Na2Ga2As2O7 (P-3), gap: G0W0; the Bethe-Salpeter equation (on r²SCAN's bands); Bethe-Salpeter binding energy Eb of the first singlet exciton: 1.270 eV; energy of the first bright exciton relative to the lowest singlet exciton: 0.000 meV; energy spacing from the lowest singlet exciton (S1) to the first nondark one: 0.000 meV; total oscillator strength per unit volume of the lowest-energy bright exciton: 4.96 per nm³; oscillator strength f of the lowest-energy bright exciton, maximized over light polarization: 7.4 per nm³; exciton singlet–triplet splitting: 838.2 meV
Zr2CCl2 (R-3m, #166); r²SCAN+rVV10; magnetization M: 0.00 μB per atom
Na2Au8InAl7 (C2, #5); DFT-r2SCAN; density ρ: 8.44 g/cc; E_compound − E_competing phases: 30 meV per atom; cohesive energy of the solid: 3.60 eV/atom; total density of states (TDOS) at EF: 0.20 per eV per atom
LaInI4 (C2/m, #12); strained cells' levels (r²SCAN, without spin-orbit coupling); hole deformation potential Ξh: 3.1 eV
HfSnB (P-6m2); DFT-r2SCAN; density ρ: 10.30 g/cc; cohesive energy of the solid: 5.87 eV/atom; total density of states (TDOS) at EF: 0.152 per eV per atom
CaPd2Al2 (P4/nmm, #129); DFT-PBEsol; magnetization M: 0.00 μB per atom
Ba2ZnAlGe2 (P3m1); linear response in PBEsol; electron-phonon coupling strength: 0.88
CaMgAu (Pnma); DFT-r2SCAN; density ρ: 6.15 g/cc; E_compound − E_competing phases: -46 meV per atom; cohesive energy of the solid: 3.09 eV/atom; total density of states (TDOS) at EF: 0.47 per eV per atom
NaP (P212121, #19); DFT-r2SCAN; density ρ: 2.11 g/cc; E_compound − E_competing phases: -21 meV per atom; cohesive energy of the solid: 2.74 eV/atom
Cs2MgSiO4 (I-4, #82); DFT-r2SCAN; ΔHf: -2.64 eV/atom
MgIn2Te4 (Pmn21, #31); r²SCAN+rVV10; magnetization M: 0.00 μB per atom
NaCu2S2 (R-3m, #166); r²SCAN, for the best-conducting or the mean polarisation; lowest plasmon energy for the most conductive or the average polarisation: 2.10 eV